ωB97M-V/C-PCM//B3LYP-D4 run on reaction of the HF2⁻ anion with Ge(OH)F2–OGe(OH)3 (model compound for GeO2) that cleaves the Ge–O linkage in water, 3 added explicit waters, c(etchant) = 1 mol/L, along the associative path (remark: this method missed its lab check) finished: Gibbs free energy of the first intermediate (adduct) relative to the separated reactants at 25 °C = -17.7 kJ mol⁻¹, G_rel of the second TS (H transfer and Ge–F bond formation, 25 °C, zero at the isolated reactants) = -10.0 kJ mol⁻¹, relative free energy at 25 °C of the adduct formed as the second intermediate, with the sum of the isolated reactants set to zero = -43.2 kJ mol⁻¹, G(TS3, Ge-O breaking) − ΣG(isolated reactants) at 25 °C = -25.2 kJ mol⁻¹, G(INT3, adduct) − G(separated reactants) at 25 °C = -47.3 kJ mol⁻¹
ωB97M-V/SMD//B3LYP-D4 run on aq. H2O2 oxidation of GeH(OH)2-SiH3 (Ge-Si bond, SiGe cluster model), microsolvated by 3 additional H2O, c(etchant) = 1 mol/L, oxidation in multiple steps (remark: this method missed its lab check) finished: G(INT1) − G(separated reactants) at 25 °C with the bond intact = 74.7 kJ mol⁻¹
PBE0-D3(BJ)/SMD//B3LYP-D4 run on aqueous cleavage of the Si-O bond of Si(OH)3-OAl(OH)3⁻ (a cluster model of a silicate of Al) by F⁻, 3 added explicit waters, c(etchant) = 1 mol/L, along the associative path (remark: this method missed its lab check; continuum solvation is poor at so high a charge; includes the metal's uptake of water; the metal may hold too few waters; forms with a further bridge, which can be much lower, were left out) finished: Gibbs free energy of the first intermediate (adduct) relative to the separated reactants at 25 °C = 62.8 kJ mol⁻¹, TS2 free energy referenced to the free reactants (H-transfer step, T = 25 °C) = 88.1 kJ mol⁻¹, relative free energy at 25 °C of the adduct formed as the second intermediate, with the sum of the isolated reactants set to zero = 76.9 kJ mol⁻¹, G(TS3, Si-O breaking) − ΣG(isolated reactants) at 25 °C = 97.7 kJ mol⁻¹
r2SCAN-D4/SMD//B3LYP-D4 run on the aqueous cleavage of the Si-N bond of SiF3-NHSiH3 (a cluster model of silicon nitride) by water (helped by H3PO4), 3 further explicit waters, etchant at 1 mol/L, associative path (remark: this method missed its lab check) finished: Gibbs free energy of the first intermediate (adduct) relative to the separated reactants at 25 °C = -6.0 kJ mol⁻¹
PBE0-D3(BJ)/SMD//B3LYP-D4 run on the aqueous cleavage of the Al-O bond of Al(OH)2(H2O)-OSi(OH)3 (a cluster model of a silicate of Al) by H3PO4, 3 further explicit waters, etchant at 1 mol/L, a path on which the metal first binds the new group (remark: this method missed its lab check; includes the metal's uptake of water; the metal may hold too few waters; forms with a further bridge, which can be much lower, were left out) finished: relative Gibbs energy of intermediate 1 (bond intact, new group other than H2O on the metal center, 25 °C, separated reactants = 0) = -13.0 kJ mol⁻¹, Gibbs free energy of TS3 (2 H transfers) relative to the separated reactants at 25 °C = -20.4 kJ mol⁻¹